YAuSn (space group P63mc), r2SCAN structure | DFT-r2SCAN | resistivity–mean free path product for transport along a, constant-λ approximation: 97.0 ×10⁻¹⁶ Ω m² | product of bulk resistivity and electron mean free path for current along c, with constant mean free path: 186 ×10⁻¹⁶ Ω m² | resistivity × mean free path (constant MFP, based on direction-averaged conductivity): 115 ×10⁻¹⁶ Ω m²